{"formula": "GeSi7", "sg": "Pm", "case": "on the lattice of PbSi7", "xc": "DFT-r2SCAN", "mean distance to the nearest neighbour [Å]": 2.417, "mean distance from the Ge site to its 4 nearest neighbours [Å]": 2.456}
{"formula": "HfS₂", "case": "freestanding sheet, uniaxial strain εxx = +2%, x ∥ shortest lattice vector", "xc": "DFT-PBEsol", "mean distance to the nearest neighbour [Å]": 2.522, "height between the outermost atoms [Å]": 2.862, "shortest distance from Hf to its first shell of neighbours [Å]": 2.522, "longest distance from Hf to its first shell of neighbours [Å]": 2.539, "transverse strain in the plane [%]": -0.379}
{"formula": "S₂W", "case": "freestanding sheet, biaxially strained in plane by +1%", "xc": "DFT-PBEsol", "mean distance to the nearest neighbour [Å]": 2.406, "height between the outermost atoms [Å]": 3.114, "shortest distance from W to its first shell of neighbours [Å]": 2.406, "longest distance from W to its first shell of neighbours [Å]": 2.406}
{"formula": "NbS₆SbSr", "sg": "P312, no. 149", "case": "uniaxial [0001] strain of +3%, laterally clamped", "xc": "DFT (LDA)", "mean distance to the nearest neighbour [Å]": 2.494, "shortest distance from S to its first shell of neighbours [Å]": 2.423, "longest distance from S to its first shell of neighbours [Å]": 2.501}
{"formula": "As₂MoRbRu", "sg": "I4̄m2, no. 119", "case": "uniaxial [110] strain of +2.4%, laterally clamped", "xc": "DFT-PBE", "mean distance to the nearest neighbour [Å]": 2.748, "shortest distance from Rb to its first shell of neighbours [Å]": 3.564, "longest distance from Rb to its first shell of neighbours [Å]": 4.347}
{"formula": "SeTeV", "case": "freestanding sheet", "xc": "DFT-PBE", "mean distance to the nearest neighbour [Å]": 2.577, "height between the outermost atoms [Å]": 3.342, "lattice constant a [Å]": 3.473, "mean distance from the V site to its 6 nearest neighbours [Å]": 2.614}
{"formula": "Sn3SSe5", "sg": "P3m1", "case": "+2% biaxial strain in the (0001) plane, other dimensions held", "xc": "PBE+D3(BJ)", "mean distance to the nearest neighbour [Å]": 2.725, "shortest distance from Se to its first shell of neighbours [Å]": 2.741, "longest distance from Se to its first shell of neighbours [Å]": 2.748}
{"formula": "BGaInN₃", "sg": "Cm, no. 8", "case": "constrained to the InAlBN₃ lattice", "xc": "DFT-PBEsol", "mean distance to the nearest neighbour [Å]": 1.726, "mean distance from the Ga site to its 4 nearest neighbours [Å]": 1.920}
{"formula": "moissanite-6H (CSi)", "case": "+2.4% biaxial strain in (112̄0), no Poisson relaxation", "xc": "DFT-PBEsol", "mean distance to the nearest neighbour [Å]": 1.908, "shortest distance from Si to its first shell of neighbours [Å]": 1.907, "longest distance from Si to its first shell of neighbours [Å]": 1.936}
{"formula": "Al₄TaTi", "sg": "Imma, no. 74", "case": "uniaxial [010] strain of +3%, laterally clamped", "xc": "DFT-PBEsol", "mean distance to the nearest neighbour [Å]": 2.728, "shortest distance from Al to its first shell of neighbours [Å]": 2.701, "longest distance from Al to its first shell of neighbours [Å]": 2.953}
{"formula": "GeO₂Ti₂", "case": "freestanding sheet", "xc": "DFT-PBEsol", "mean distance to the nearest neighbour [Å]": 1.975, "height between the outermost atoms [Å]": 6.257, "lattice constant a [Å]": 3.076, "mean distance from the Ti site to its 2 nearest neighbours [Å]": 1.798}
{"formula": "kieserite-type H₂MgO₅Se", "case": "uniaxial [010] strain of +3%, laterally clamped", "xc": "DFT-PBE", "mean distance to the nearest neighbour [Å]": 1.490, "shortest distance from Se to its first shell of neighbours [Å]": 1.660, "longest distance from Se to its first shell of neighbours [Å]": 1.687}
{"formula": "CrO₈V₃", "sg": "C2/m, no. 12", "case": "+3% biaxial strain in (100), no Poisson relaxation", "xc": "DFT-PBE", "mean distance to the nearest neighbour [Å]": 1.933, "shortest distance from O to its first shell of neighbours [Å]": 1.904, "longest distance from O to its first shell of neighbours [Å]": 2.016}
{"formula": "Nb₃P₄Ta", "sg": "C2, no. 5", "case": "uniaxial [100] strain of -1.5%, laterally clamped", "xc": "DFT-PBEsol", "mean distance to the nearest neighbour [Å]": 2.492, "shortest distance from Ta to its first shell of neighbours [Å]": 2.491, "longest distance from Ta to its first shell of neighbours [Å]": 2.524}
{"formula": "MgAl2O4", "sg": "Imma", "case": "on the lattice of MgGa2O4", "xc": "DFT-PBEsol", "mean distance to the nearest neighbour [Å]": 1.897, "mean distance from the Al site to its first shell of neighbours [Å]": 1.936}
{"formula": "Ag₂AuCu₂In₇", "sg": "P2, no. 3", "case": "-3% biaxial strain in (001), no Poisson relaxation", "xc": "DFT-r2SCAN", "mean distance to the nearest neighbour [Å]": 2.740, "shortest distance from Au to its first shell of neighbours [Å]": 2.812, "longest distance from Au to its first shell of neighbours [Å]": 3.632}
{"formula": "BaCu3O4", "sg": "Cmmm", "case": "+3% biaxial strain in the (001) plane, other dimensions held", "xc": "DFT (LDA)", "mean distance to the nearest neighbour [Å]": 2.038, "shortest distance from O to its first shell of neighbours [Å]": 1.915, "longest distance from O to its first shell of neighbours [Å]": 1.990}
{"formula": "Cu2InGaO4", "sg": "P-3m1", "case": "+2.4% biaxial strain in the (0001) plane, other dimensions held", "xc": "DFT-PBE", "mean distance to the nearest neighbour [Å]": 1.940, "shortest distance from Ga to its first shell of neighbours [Å]": 2.111, "longest distance from Ga to its first shell of neighbours [Å]": 2.111}
{"formula": "CoNi₂RuSi₈", "sg": "Cm, no. 8", "case": "uniaxial [100] strain of +3%, laterally clamped", "xc": "DFT-PBEsol", "mean distance to the nearest neighbour [Å]": 2.338, "shortest distance from Co to its first shell of neighbours [Å]": 2.309, "longest distance from Co to its first shell of neighbours [Å]": 2.351}
{"formula": "Ge₂Si₂TaTi", "sg": "F222, no. 22", "case": "uniaxial [100] strain of -2.25%, laterally clamped", "xc": "DFT-r2SCAN", "mean distance to the nearest neighbour [Å]": 2.558, "shortest distance from Si to its first shell of neighbours [Å]": 2.537, "longest distance from Si to its first shell of neighbours [Å]": 3.313}
{"formula": "AgLi₇O₄", "sg": "P4̄3m, no. 215", "case": "constrained to the NaLi₇O₄ lattice", "xc": "DFT-PBE", "mean distance to the nearest neighbour [Å]": 2.017, "mean distance from the Ag site to its 10 nearest neighbours [Å]": 2.332}
{"formula": "Si₁₁Sn", "sg": "R3, no. 146", "case": "+4.5% biaxial strain in (0001), no Poisson relaxation", "xc": "DFT (LDA)", "mean distance to the nearest neighbour [Å]": 2.410, "shortest distance from Sn to its first shell of neighbours [Å]": 2.566, "longest distance from Sn to its first shell of neighbours [Å]": 2.611}
{"formula": "Sb₂Te₃", "case": "freestanding sheet, biaxially strained in plane by +0.5%", "xc": "DFT-PBE", "mean distance to the nearest neighbour [Å]": 3.052, "height between the outermost atoms [Å]": 7.366, "shortest distance from Sb to its first shell of neighbours [Å]": 3.017, "longest distance from Sb to its first shell of neighbours [Å]": 3.190}
{"formula": "Ge2SbGaTe5", "sg": "P3m1", "case": "+1.5% biaxial strain in the (0001) plane, other dimensions held", "xc": "rev-vdW-DF2", "mean distance to the nearest neighbour [Å]": 2.949, "shortest distance from Ga to its first shell of neighbours [Å]": 2.803, "longest distance from Ga to its first shell of neighbours [Å]": 3.133}